Calculated properties

r2SCAN meta-GGA run on Sc2Zn16Ge in R3m finished: magnetic moment per atom = 0.00 Bohr magnetons per atom
r2SCAN+rVV10 run on Nb3Si2 in P4/mbm finished: theoretical density = 7.05 g/cc, formation energy ΔEcp relative to the most competing phases = 16 meV per atom, cohesive energy = 6.71 eV atom⁻¹, total DOS at the Fermi energy = 0.66 per eV per atom